Computed values

| Formula | Theory | Remark | Result |
|---|---|---|---|
| a-Ge–As–Se (11.5 at.% Ge, 47 at.% As and 41.5 at.% Se) | r2SCAN+D3 | a learned potential made the glass | formation energy per atom (ΔEf) -0.0229 eV/atom |
| a-SiAlPOx (Si:Al:P = 64:25:11) | r²SCAN | a learned potential made the glass | static dielectric constant ε0 4.21 |
| a-Si-Al-O-N (cation ratio Si:Al = 71:29, N/(N+O) = 0.61) | r²SCAN | a learned potential made the glass | static dielectric constant ε0 7.90 |
| a-Ge–As–Se (47 at.% Ge, 16 at.% As and 37 at.% Se) | r2SCAN+rVV10 | a learned potential made the glass | mass density (ρ) 4.817 g/cm³; E-modulus 37.0 GPa; average CN 3.11; mean bond distance 2.461 angstrom; formation energy per atom (E_form) -0.0578 eV/atom |
| a-HfAlLaOx (Hf:Al:La = 74:18:8) | r2SCAN with HSE06's shift | a learned potential made the glass | calculated optical band gap (Tauc) 5.54 eV; optical constant n at 633 nm 2.023 |
| a-Ge–Te (45 at.% Ge and 55 at.% Te) | r2SCAN+rVV10 | a learned potential made the glass | mass density (ρ) 5.544 g/cm³; E-modulus 27.6 GPa; average CN 2.92; mean bond distance 2.727 angstrom; formation energy per atom (E_form) 0.0606 eV/atom |
| a-Al-B-O-N (cation ratio Al:B = 51:49, N/(N+O) = 0.32) | r2SCAN+rVV10 | a learned potential made the glass | mass density (ρ) 2.694 g/cm³; E-modulus 140 GPa; average coordination number of the cations 3.78; mean bond distance 1.674 angstrom; formation energy per atom (E_form) -2.27 eV/atom |
| a-Ge–Sb–Te (15 at.% Ge, 30 at.% Sb and 55 at.% Te) | r2SCAN with HSE06's shift | a learned potential made the glass; this method failed a lab check: Tauc gap, between like materials | calculated optical band gap (Tauc) 0.486 eV |
| amorphous As22Te50S22Se6 | r2SCAN with HSE06's shift | a learned potential made the glass | optical constant n at 1550 nm 3.952 |
| a-TiTaGeNbOx (Ti:Ta:Ge:Nb = 48:25:20:7) | r2SCAN+rVV10 | a learned potential made the glass | mass density (ρ) 5.096 g/cm³; E-modulus 91.9 GPa; average coordination number of the cations 5.27; mean bond distance 1.907 angstrom; formation energy per atom (E_form) -2.87 eV/atom |
| Ni–Mo–B metallic glass (79 at.% Ni, 14 at.% Mo and 7 at.% B) | r²SCAN | a learned potential made the glass | mass density (ρ) 9.151 g/cm³; average CN 12.2; mean bond distance 2.484 angstrom; formation energy per atom (E_form) 0.0708 eV/atom |
| amorphous indium tin gallium oxide (In₀.₄₁Sn₀.₃₄Ga₀.₂₅O₁.₆₇) | r2SCAN with HSE06's shift | a learned potential made the glass | optical constant n at 633 nm 2.065 |
| a-TiMgOx (Ti:Mg = 88:12) | r2SCAN+rVV10 | a learned potential made the glass | mass density (ρ) 3.859 g/cm³; E-modulus 119 GPa; average coordination number of the cations 5.59; mean bond distance 1.951 angstrom; formation energy per atom (E_form) -3.28 eV/atom |
| amorphous Hf85Ta9Si6 oxide | r2SCAN+rVV10 | a learned potential made the glass | mass density (ρ) 9.065 g/cm³; E-modulus 145 GPa; average coordination number of the cations 6.23; mean bond distance 2.073 angstrom; formation energy per atom (E_form) -3.61 eV/atom |
| Fe–Co–Hf–B metallic glass (63 at.% Fe, 13 at.% Co, 10 at.% Hf and 14 at.% B) | r²SCAN | a learned potential made the glass | mass density (ρ) 8.762 g/cm³; average CN 12.2; mean bond distance 2.550 angstrom; formation energy per atom (E_form) 0.00393 eV/atom |
| a-InSiGaOx (In:Si:Ga = 50:29:21) | r2SCAN with HSE06's shift | a learned potential made the glass | optical constant n at 633 nm 1.844 |
| a-SnZnMgOx (Sn:Zn:Mg = 40:37:23) | r2SCAN+rVV10 | a learned potential made the glass | mass density (ρ) 5.703 g/cm³; E-modulus 117 GPa; average coordination number of the cations 5.10; mean bond distance 2.040 angstrom; formation energy per atom (E_form) -1.93 eV/atom |
| a-SiNaMgOx (Si:Na:Mg = 54:32:14) | r2SCAN with HSE06's shift | a learned potential made the glass | calculated optical band gap (Tauc) 5.73 eV; optical constant n at 633 nm 1.512 |
| a-Si-Zr-O-N (cation ratio Si:Zr = 79:21, N/(N+O) = 0.77) | r2SCAN+rVV10 | a learned potential made the glass | mass density (ρ) 3.550 g/cm³; E-modulus 188 GPa; average coordination number of the cations 4.38; mean bond distance 1.853 angstrom; formation energy per atom (E_form) -1.58 eV/atom |
| amorphous Al49La36Y15 oxide | r²SCAN | a learned potential made the glass | static dielectric constant ε0 16.1 |
| a-YHfSrOx (Y:Hf:Sr = 80:14:6) | r2SCAN with HSE06's shift | a learned potential made the glass | calculated optical band gap (Tauc) 5.25 eV; optical constant n at 633 nm 1.987 |
| a-Ge–P–Se–S (23 at.% Ge, 7 at.% P, 39 at.% Se and 31 at.% S) | r2SCAN+rVV10 | a learned potential made the glass | mass density (ρ) 3.408 g/cm³; E-modulus 13.6 GPa; average CN 2.53; mean bond distance 2.291 angstrom; formation energy per atom (E_form) -0.174 eV/atom |
| a-AlNbOx (Al:Nb = 77:23) | r2SCAN+rVV10 | a learned potential made the glass | mass density (ρ) 3.707 g/cm³; E-modulus 132 GPa; average coordination number of the cations 4.87; mean bond distance 1.856 angstrom; formation energy per atom (E_form) -3.11 eV/atom |
| a-LaTiOx (La:Ti = 50:50) | r²SCAN | a learned potential made the glass | static dielectric constant ε0 23.9 |
| a-Ge–Te–Se (41 at.% Ge, 50 at.% Te and 9 at.% Se) | r2SCAN with HSE06's shift | a learned potential made the glass | optical constant n at 1550 nm 4.353 |
| amorphous Sb22Si8Te63S7 | r2SCAN+rVV10 | a learned potential made the glass | mass density (ρ) 5.313 g/cm³; E-modulus 18.7 GPa; average CN 2.54; mean bond distance 2.749 angstrom; formation energy per atom (E_form) -0.0394 eV/atom |
| amorphous Zr66Al34 oxynitride with 22% N | r2SCAN with HSE06's shift | a learned potential made the glass | calculated optical band gap (Tauc) 3.86 eV; optical constant n at 633 nm 2.201 |
| a-Si–As–Se (12 at.% Si, 29 at.% As and 59 at.% Se) | r2SCAN with HSE06's shift | a learned potential made the glass; this method failed a lab check: Tauc gap, between like materials | calculated optical band gap (Tauc) 1.84 eV |
| a-LaTaTeOx (La:Ta:Te = 60:33:7) | r2SCAN+rVV10 | a learned potential made the glass | mass density (ρ) 6.899 g/cm³; E-modulus 76.7 GPa; average coordination number of the cations 6.53; mean bond distance 2.322 angstrom; formation energy per atom (E_form) -3.37 eV/atom |
| amorphous indium gallium tin oxide (In₀.₄₅Ga₀.₃₆Sn₀.₁₉O₁.₅₉₅) | r²SCAN | a learned potential made the glass | static dielectric constant ε0 14.5 |
| a-HfAlBaOx (Hf:Al:Ba = 50:30:20) | r2SCAN with HSE06's shift | a learned potential made the glass | calculated optical band gap (Tauc) 5.60 eV; optical constant n at 633 nm 1.899 |
| a-Zr-Si-O-N (cation ratio Zr:Si = 67:33, N/(N+O) = 0.22) | r²SCAN | a learned potential made the glass | static dielectric constant ε0 17.2 |